Simulation summary

r2SCAN predicts that AlGa2PtCa (Imm2, #44) has a field gradient Vzz (Pt) of -8.71 ×10²¹ V/m² and a field gradient's asymmetry (Pt) of 0.72.

r2SCAN predicts that PtNiSr2 (Amm2, #38) has a field gradient Vzz (Pt) of 13.2 ×10²¹ V/m² and a field gradient's asymmetry (Pt) of 0.65.

r2SCAN predicts that ZnAuV (Cmcm, #63) has a field gradient Vzz (Au) of -16.0 ×10²¹ V/m² and a field gradient's asymmetry (Au) of 0.60.

r2SCAN gives Am2Pd3AuSi4 (P-4m2) a field gradient Vzz (Au) of -3.08 ×10²¹ V/m², a field gradient's asymmetry (Au) of 0.00, a quadrupole coupling size (Au) of 40.8 MHz and a highest NQR line (Au) of 20.4 MHz.

r2SCAN predicts that In2PdIr (P4/mmm, #123) has a field gradient Vzz (Ir) of -4.99 ×10²¹ V/m², a field gradient's asymmetry (Ir) of 0.00, a quadrupole coupling size (Ir) of 98.4 MHz and a highest NQR line (Ir) of 49.2 MHz.

r2SCAN predicts that Cu2Pt (C2/m, #12) has a field gradient Vzz (Pt) of 5.50 ×10²¹ V/m² and a field gradient's asymmetry (Pt) of 0.24.

r2SCAN predicts that Sr2RhPt3 (R-3m) has a field gradient Vzz (Pt) of -26.6 ×10²¹ V/m² and a field gradient's asymmetry (Pt) of 0.14.

r2SCAN+rVV10 gives Cs2BaHgSb2 (Pmc21) a field gradient Vzz (Hg) of 47.3 ×10²¹ V/m² and a field gradient's asymmetry (Hg) of 0.07.

r2SCAN+rVV10 gives LiAuI6 (P-1) a field gradient Vzz (Li) of 0.071 ×10²¹ V/m², a quadrupole coupling size (Li) of 0.069 MHz, a highest NQR line (Li) of 0.037 MHz, a field gradient Vzz (Au) of 7.55 ×10²¹ V/m² and a field gradient's asymmetry (Au) of 0.56.

r2SCAN predicts that La3BCCl3 (P-1) has a field gradient Vzz (B) of -1.66 ×10²¹ V/m², a field gradient's asymmetry (B) of 0.57, a quadrupole coupling size (B) of 1.63 MHz, a highest NQR line (B) of 0.857 MHz, a field gradient Vzz (C) of -1.37 ×10²¹ V/m² and a field gradient's asymmetry (C) of 0.36.

r2SCAN gives Pt3GaB (R32) a field gradient Vzz (Pt) of 9.05 ×10²¹ V/m² and a field gradient's asymmetry (Pt) of 0.68.

r2SCAN gives Al3CuIrNiZr3 (P-6, #174) a field gradient Vzz (Ir) of 48.7 ×10²¹ V/m², a field gradient's asymmetry (Ir) of 0.00, a quadrupole coupling size (Ir) of 960 MHz and a highest NQR line (Ir) of 480 MHz.

r2SCAN predicts that SrCa2IrO5 (Immm) has a field gradient Vzz (Ir) of 9.88 ×10²¹ V/m², a field gradient's asymmetry (Ir) of 0.27, a quadrupole coupling size (Ir) of 195 MHz and a highest NQR line (Ir) of 98.6 MHz.

r2SCAN gives IrSr3LiO6 (C2/c, #15) a field gradient Vzz (Ir) of 23.5 ×10²¹ V/m² and a field gradient's asymmetry (Ir) of 0.25.

r2SCAN gives AuLaAs (P3m1, #156) a field gradient Vzz (Au) of 5.36 ×10²¹ V/m² and a field gradient's asymmetry (Au) of 0.00.

r2SCAN predicts that IrCo3Sc4 (Pmmm, #47) has a field gradient Vzz (Ir) of -7.19 ×10²¹ V/m², a field gradient's asymmetry (Ir) of 0.20, a quadrupole coupling size (Ir) of 142 MHz and a highest NQR line (Ir) of 71.4 MHz.